First-principles data

| compound | system | theory | remark | result |
|---|---|---|---|---|
| α-cristobalite SiO2(101) with 4.9 single silanols per nm² | reaction O-GeMe3* + H → O-GeMe2* + CH4 (ligand's removal by a hydrogen atom; following O-H* + GeMe4 → O-GeMe3* + CH4; the grafted Ge is bonded to one O of the surface), 1.63 nm² cell | HSE06-D3(BJ)//r²SCAN+rVV10 | not checked against measurements | E_a (from the adsorbed state) 0.67 eV; barrier height measured from the separated reactants 0.67 eV; back-reaction barrier from the surface-bound products 1.94 eV; overall activation energy (maximum energy increase from any state to any later state, including desorption) 0.67 eV |
| Ge(110):H (1 H per top Ge) | etch step (*Ge)(*GeH)2Ge• + Br2(g) → (*Ge)(*GeH)2GeBr + Br(g) (the dangling bond taking Br from Br2), 1.36 nm² cell | r²SCAN+rVV10 | this method missed its lab check on barriers; no saddle was found; semilocal DFT tends to lower or remove radicals' barriers; the barrier from the intact adsorbed state is unknown | energy barrier measured from the path's initial state 0.00 eV; overall activation energy (maximum energy rise from any state to any later state, desorption included) 0.66 eV |
| Si3N4(0001) (β phase) covered by NH2 at 6.0 per nm² and NH at 6.0 per nm² | etch step (*N)2(*NH)SiF + HF(g) + NH3(g) → (*N)2SiF2···*NH2 + NH3(g) (HF adding across the Si-N back bond (to *NH), with NH3 as the proton's relay), 1.50 nm² cell | ωB97M-V//r²SCAN+rVV10 with a CCSD(T) cluster correction | r2SCAN+rVV10 missed its lab check on barriers | intrinsic activation energy (relative to the adsorbed reactant) 1.90 eV; E_TS − E_separated reactants 0.79 eV; E_a,reverse relative to an intermediate 1.02 eV; overall energy barrier, desorption included (largest energy rise from any state to any later state) 1.90 eV |